Computed values

## Ag1 In2 Mg3 [P4/mmm, No. 123]
r²SCAN results
bulk modulus K: 52 GPa

## Ca1 La1 Pt2 Zn4 [Amm2, No. 38]
r²SCAN results
(ρλ)_max (worst transport axis): 36.1 ×10⁻¹⁶ Ω m²